Computed values

Within r2SCAN, the Lu6Ta3C8(2-1-12) surface in #162 is found to have an E_surf of 1.39 J/m².

Within DD-RSH-CAM, Cs3Li2SiSe2 in #111 is found to have a theoretical DD-RSH-CAM band gap of 2.72 eV.